NbAu₂Zn₃ intermetallic (No. 123) by r2SCAN → DOS near EF (about ±0.2 eV) 0.387 states/eV per atom, direction-averaged Drude plasma frequency 6.260 eV, in-plane Drude plasma frequency 6.382 eV, Drude ħω_p (c-axis component) 6.006 eV, direction-averaged ρλ 10.04 10⁻¹⁶ Ω m², product of resistivity and electron mean free path in the ab plane 9.896 10⁻¹⁶ Ω m²
SrMgZnAl2 (I-4m2), on the lattice of SrMgZnGa2 by WC → DOS near EF (about ±0.2 eV) 0.427 states/eV per atom
scandium tin oxide ScSnO₂ (No. 166), on the lattice of InSnO2 by LDA → DOS near EF (about ±0.2 eV) 0.113 states/eV per atom
LaPt₃Al₂ intermetallic (No. 191), +6.75% shear strain between [0001] and [11-20] by vdW-DF-C09 → DOS near EF (about ±0.2 eV) 0.338 states/eV per atom, energy relative to the unstrained structure 17.91 meV atom⁻¹, τ_shear 4.690 GPa
LaFe2C2 (I4/mmm), +3% biaxial strain in the (001) plane by MS1 → DOS near EF (about ±0.2 eV) 0.501 states/eV per atom, energy relative to the unstrained structure 14.26 meV atom⁻¹, average of the two in-plane principal stresses (tension taken as positive) 7.203 GPa
VB (vanadium monoboride) (No. 63), on the lattice of TiB by r2SCAN-L → DOS near EF (about ±0.2 eV) 0.393 states/eV per atom, mean magnitude of the group velocity on the Fermi surface 3.236 10⁵ m/s
trigonal barium disilicide (No. 164) by MS2 → DOS near EF (about ±0.2 eV) 0.254 states/eV per atom, mean magnitude of the group velocity on the Fermi surface 5.728 10⁵ m/s
MnCo₂Pb intermetallic (No. 225) by LDA → DOS near EF (about ±0.2 eV) 0.369 states/eV per atom, mean magnitude of the group velocity on the Fermi surface 5.042 10⁵ m/s, electron spin polarization in an energy window around EF 60.23 %, maximum site-projected spin moment 3.093 Bohr magnetons
CaCu₄In intermetallic (No. 216) by LDA → DOS near EF (about ±0.2 eV) 0.474 states/eV per atom
YZn₄Ag intermetallic (No. 216) by PBEsol → DOS near EF (about ±0.2 eV) 0.531 states/eV per atom, direction-averaged Drude plasma frequency 5.274 eV, direction-averaged ρλ 10.96 10⁻¹⁶ Ω m²
europium zinc silicide EuZnSi (No. 194) by HISS → DOS near EF (about ±0.2 eV) 0.117 states/eV per atom, electron spin polarization in an energy window around EF 81.50 %, maximum site-projected spin moment 6.984 Bohr magnetons
rock-salt indium monotelluride, -1.2% biaxial strain in the (111) plane by PBEsol → DOS near EF (about ±0.2 eV) 0.453 states/eV per atom, mean magnitude of the group velocity on the Fermi surface 10.24 10⁵ m/s, energy relative to the unstrained structure 1.691 meV atom⁻¹, average of the two in-plane principal stresses (tension taken as positive) -0.769 GPa